Calculated properties

Pt4Pd intermetallic in C2/m, (1 0 0) surface plane, film thickness 8.0 Å
functional: PW91
remark: doubtful: it includes the strain energy of another functional's geometry
γ_surf: 1.95 J/m2

ordered Ta0.4Nb0.6N in C2, (1 0 0) surface plane, film thickness 5.2 Å
functional: PBE
γ_surf: 2.98 J/m2

MnP-type palladium monosilicide in Pnma, (0 1 0) surface plane, film thickness 8.7 Å
functional: PBEsol
remark: doubtful: it includes the strain energy of another functional's geometry
γ_surf: 1.54 J/m2

AlB3N2P2 in Cm, (0 1 0) surface plane, film thickness 4.6 Å
functional: PBEsol
γ_surf: 1.01 J/m2